{"formula": "1L-MgI2/1L-SnS2", "xc": "r2SCAN+rVV10 with HSE06 band edges", "conduction band offset Ec(top layer) − Ec(bottom layer) [eV]": 2.42}
{"formula": "1L-MoxW1−xSe2 (x = 0.5)/1L-SnS", "xc": "r2SCAN+rVV10 with HSE06 band edges", "conduction band offset Ec(top layer) − Ec(bottom layer) [eV]": -0.690}
{"formula": "1L-LaOBr/1L-SiH", "xc": "r2SCAN+rVV10 with HSE06 band edges", "conduction band offset Ec(top layer) − Ec(bottom layer) [eV]": 0.275}
{"formula": "1L-PtSTe/1L-ZrSSe", "xc": "r2SCAN+rVV10 with HSE06 band edges", "remark": "unreliable, as it has next to no gap", "conduction band offset Ec(top layer) − Ec(bottom layer) [eV]": 0.967}
{"formula": "MgAl2Se4 on MoSSe", "xc": "r2SCAN+rVV10 with HSE06 band edges", "conduction band offset Ec(top layer) − Ec(bottom layer) [eV]": 0.347}
{"formula": "PbFI on WSe2", "xc": "r2SCAN+rVV10 with HSE06 band edges", "conduction band offset Ec(top layer) − Ec(bottom layer) [eV]": -0.666}
{"formula": "1L-WSe2/1L-MoxW1−xTe2 (x = 0.75)", "xc": "r2SCAN+rVV10 with HSE06 band edges", "conduction band offset Ec(top layer) − Ec(bottom layer) [eV]": 0.191}
{"formula": "PtTeS on BiClTe", "xc": "r2SCAN+rVV10 with HSE06 band edges", "conduction band offset Ec(top layer) − Ec(bottom layer) [eV]": -0.662}
{"formula": "1L-antimonene/1L-ZrNCl", "xc": "r2SCAN+rVV10 with HSE06 band edges", "conduction band offset Ec(top layer) − Ec(bottom layer) [eV]": 1.16}
{"formula": "1L-HfSeS/1L-MoTeS", "xc": "r2SCAN+rVV10 with HSE06 band edges", "conduction band offset Ec(top layer) − Ec(bottom layer) [eV]": 0.0164}
{"formula": "1L-PtTe2/1L-WSe2", "xc": "r2SCAN+rVV10 with HSE06 band edges", "conduction band offset Ec(top layer) − Ec(bottom layer) [eV]": -0.423}
{"formula": "1L-WSTe/1L-PtSTe", "xc": "r2SCAN+rVV10 with HSE06 band edges", "conduction band offset Ec(top layer) − Ec(bottom layer) [eV]": 0.683}